First-principles data

At the RPBE ΔSCF on r²SCAN+rVV10 geometries level, a surface Pd atom (bonded to 9 Pd, and to Al of the adsorbate; level with the adsorbate-free surface's top heavy atom; one of 3 alike) beside reacted AlEt3 (split into C2H5Al (on Pd) and 2 × C2H5 (on Pd)) on Pd(111) (clean surface) (surface coverage 0.95 nm⁻²) (remark: its lab check passed, but had no case like this; other products may be lower) shows a Pd 3d5/2 BE (vs. E_F, one-point calibration to experiment) of 335.41 eV and a Pd 3d5/2 binding energy shift relative to the substrate peak of 0.32 eV.